| formula | symmetry | theory | result |
|---|---|---|---|
| cubic F$_{6}$Fr$_{2}$KLa | Fm$\bar{3}$m, no. 225 | HSE | theoretical bandgap 7.8 eV |
| type-II clathrate CsNa$_{2}$Si$_{17}$ | - | r²SCAN | interband ε$_{2}$ at 3 eV 8.5; interband ε$_{2}$ at 5 eV 14 |
| SrY2Ni9 | R-3m | r²SCAN | stiffness coefficient c$_{11}$ 196 GPa; stiffness coefficient c$_{12}$ 104 GPa; stiffness coefficient c$_{13}$ 84.5 GPa; stiffness coefficient c$_{33}$ 225 GPa; stiffness coefficient c$_{44}$ 55.2 GPa; stiffness coefficient c$_{14}$ 12.0 GPa |
| orthorhombic AlBa$_{3}$BrS$_{4}$ | Pnma, no. 62 | HSE | theoretical bandgap 4.1 eV |
| CClF3 | Cmc21 | r2SCAN+rVV10 | mean net atomic charge of C from Bader analysis 2.13 e; mean net atomic charge of Cl from Bader analysis -0.13 e; mean net atomic charge of F from Bader analysis -0.67 e |
| orthorhombic Sc$_{3}$Si$_{5}$ | Fdd2, no. 43 | r²SCAN | bulk modulus K 96 GPa |
| rhombohedral AuSb$_{2}$Te | R$\bar{3}$m, no. 166 | r2SCAN+rVV10 | shear modulus G 20.5 GPa; Young's modulus of elasticity 56.4 GPa; Poisson's ratio 0.37; volumetric mass density 8.99 g/cm3; bulk modulus 72.9 GPa; Ranganathan–Ostoja-Starzewski anisotropy index 4.2 |
| K4La3AcSe8 | R-3m | r2SCAN+rVV10 | 5f orbital population per Ac atom (occupied states) 0.5; actinium 5f band centre (filled states only, valence band top at zero) -1.72 eV; 4p orbital population per Se atom (occupied states) 4.9; selenium 4p band centre (filled states only, valence band top at zero) -1.00 eV |